Simulation summary

According to HSE06, Pd on the Ga site in zinc-blende GaAs (charge 0, spin 3/2, about Td symmetry, nucleus: As with 3 Ga at 2.45 Å and 1 Pd at 2.46 Å, 2.46 Å from the atom with the most spin, mean of 4 alike) (remark: the ground state is unsure; the isotropic part lacks core polarization; in a test radical the isotropic part was over 25% off the all-electron value) has a ⁷⁵As isotropic hfcc of 75.3 MHz and a b(⁷⁵As) (anisotropic hf term, A∥ = a + 2b) of 27.9 MHz.